Calculated properties

crystal  case  functional  remark  result
hydroxylated monoclinic HfO2(-111), with 2.3 terminal OH and 2.3 bridging OH per nm²  surface O atom (bonded to H and Hf, and to Ge of the adsorbate; 0.2 Å above the adsorbate-free surface's top heavy atom) beside intact adsorbed GeCl4, coverage 0.76 per nm²  r2SCAN ΔSCF on r2SCAN+rVV10 geometries  its lab check passed, but had no case like this; at best metastable, as a reacted form is lower  BE(O 1s) relative to E_vac of the surface prior to adsorption (single-line experimental calibration) 537.31 eV; EB(O 1s) − EB(substrate O 1s) 2.10 eV; initial-state O 1s chemical shift referenced to the substrate signal 1.11 eV; final-state component of the O 1s CLS (referenced to the substrate line) 0.99 eV
siloxane-terminated α-quartz SiO2(0001) surface  surface O atom (bonded to 2 Si, and to Al of the adsorbate; 0.2 Å above the adsorbate-free surface's top heavy atom) beside intact adsorbed AlCl3, adsorbate coverage of 0.70 per nm²  PBEsol ΔSCF on r2SCAN+rVV10 geometries  its lab check passed, but had no case like this  BE(O 1s) relative to E_vac of the surface prior to adsorption (single-line experimental calibration) 539.46 eV; EB(O 1s) − EB(substrate O 1s) 1.18 eV
clean α-Al2O3(0001)  surface O atom (bonded to 5 Al; 2.2 Å below the adsorbate-free surface's top heavy atom; one of 2 alike) beside reacted SiCl2 (split into Si (on O) and 2 × Cl (on Al)), adsorbate coverage of 0.73 per nm²  PBEsol ΔSCF on r2SCAN+rVV10 geometries  its lab check passed, but had no case like this; other products may be lower  BE(O 1s) relative to E_vac of the surface prior to adsorption (single-line experimental calibration) 535.83 eV; EB(O 1s) − EB(substrate O 1s) 0.37 eV